Compound  Case  Theory  Remark  Result
methylated amorphous SiO₂ with 2.8 Si-CH₃/nm² and 1.4 OH/nm² (model of SiOCH)  reaction Ru(tmm)(CO)3 → Ru(tmm)(CO)2* + CO (Ru(tmm)(CO)3 = tricarbonyl(trimethylenemethane)ruthenium) at a full inhibitor layer of bis(dimethylamino)dimethylsilane (bound by SiMe2(NMe2)2 + H* → SiC4H12N* + C2H7N; 0.7 per nm²), lateral cell area: 1.45 nm²  r2SCAN+rVV10  not checked against measurements; from a constrained structure, not a true saddle; one patch of a glass that a learned potential made; the constraint may raise the top; the slab may have a lower form  TS energy relative to separated reactants 2.12 eV; energy barrier with respect to the adsorbed state 2.72 eV; inhibitor-induced shift in transition-state energy (inhibited minus uninhibited surface, each at its best site) 0.92 eV
a-Si₃N₄ surface bearing 4.3 NH₂ groups and 4.3 NH groups per nm²  reaction [C2H3O2]* + Hf(OiPr)4 → OiPr* + [C2H3O2]Hf(OiPr)3 (Hf(OiPr)4 = tetraisopropoxohafnium) at a full inhibitor layer of acetic acid (bound by AcOH + NH2* → C2H3O2* + NH3; 4.3 per nm²), less one molecule per cell,, lateral cell area: 1.16 nm²  ωB97M-V//r2SCAN+rVV10  not checked against measurements; from a constrained structure, not a true saddle; its edge-sharing tetrahedra may be unusually reactive; one patch of a glass that a learned potential made; the slab has a lower form  TS energy relative to separated reactants 0.42 eV
clean W(110) surface  reaction Hf(NMe2)4 → Hf(NMe2)3* + NMe2* (Hf(NMe2)4 = tetrakis(dimethylamido)hafnium) at a full inhibitor layer of butylamine (bound by BuNH2 → C4H10N* + ½ H2; 6.1 per nm²), less one molecule per cell,, lateral cell area: 1.48 nm²  r2SCAN+rVV10  not checked against measurements; from a constrained structure, not a true saddle  TS energy relative to separated reactants 5.71 eV; energy barrier with respect to the adsorbed state 6.34 eV; inhibitor-induced shift in transition-state energy (inhibited minus uninhibited surface, each at its best site) 9.29 eV
clean Ru(0001) surface  reaction [C6H6N]* + AlMe3 → Me* + [C6H6N]AlMe2* (AlMe3 = trimethylaluminium) at a full inhibitor layer of aniline (bound by aniline → C6H6N* + ½ H2; 1.9 per nm²), lateral cell area: 1.57 nm²  rev-vdW-DF2//r2SCAN+rVV10  not checked against measurements; a higher saddle may lie on the way; from a constrained structure, not a true saddle  TS energy relative to separated reactants -0.99 eV; energy barrier with respect to the adsorbed state 0.32 eV
amorphous Al₂O₃ with 7.2 OH per 100 Å² of surface  reaction [C2H5O]* + Hf(NMe2)4 → NMe2* + [C2H5O]Hf(NMe2)3 (Hf(NMe2)4 = tetrakis(dimethylamido)hafnium) at a full inhibitor layer of ethanol (bound by EtOH + OH* → C2H5O* + H2O; 5.4 per nm²), less one molecule per cell,, lateral cell area: 1.11 nm²  HSE06-D3(BJ)//r2SCAN+rVV10  not checked against measurements; from a constrained structure, not a true saddle; one patch of a glass that a learned potential made; the slab has a lower form  TS energy relative to separated reactants 0.36 eV; energy barrier with respect to the adsorbed state 1.30 eV
amorphous HfO₂ with 6.7 OH per 100 Å² of surface  reaction Hf(NMe2)4 → HfC8H24N4(H)* (in which the surface's O-H bond parts, with what it took from the surface in brackets; Hf(NMe2)4 = tetrakis(dimethylamido)hafnium) at a full inhibitor layer of hexanethiol (bound by HexSH + OH* → C6H13S* + H2O; 4.2 per nm²), lateral cell area: 1.19 nm²  r2SCAN+rVV10  not checked against measurements; one patch of a glass that a learned potential made  TS energy relative to separated reactants 0.99 eV; energy barrier with respect to the adsorbed state 1.73 eV; inhibitor-induced shift in transition-state energy (inhibited minus uninhibited surface, each at its best site) 3.44 eV
amorphous SiBCN with 8% H (modelled as Si28B24N54C8H10)  reaction Si-C + HBr → Si-Br + H-C of one molecule with one Si-C bond, lowest found in a search over such bonds  r2SCAN on r2SCAN+rVV10 geometries  barely checked against measurements; the glass is a bond-switching model; this glass's gap and easiest reactions may be those of defects; probably about 0.2 eV too low, to judge by coupled cluster on molecules; the molecule may have easier ways to react  saddle-point energy (isolated molecule + pristine glass taken as zero) 1.40 eV
bare (100) face of TiN  reaction MoOF4 → MoOF3* + F* at a full inhibitor layer of aniline (bound by aniline → C6H6N* + ½ H2; 4.5 per nm²), lateral cell area: 1.78 nm²  rev-vdW-DF2//r2SCAN+rVV10  not checked against measurements; the inhibitors move aside, over an unknown barrier; the top may be a constrained point on the way into the layer  TS energy relative to separated reactants 0.69 eV; inhibitor-induced shift in transition-state energy (inhibited minus uninhibited surface, each at its best site) 3.94 eV